Computed values

Compound  System  Theory  Remark  C_Q(¹⁷O) [MHz]
amorphous InGaZnO₄ with a low mass density of 5.53 g cm⁻³  O atom (bonded to 1 Ga and 2 Zn at 1.77 to 1.94 Å), defect-free, quenched sample 2  r2SCAN with semicore states  such values missed their lab check; a learned potential made the glass; the sign means little, as η is near 1  -3.76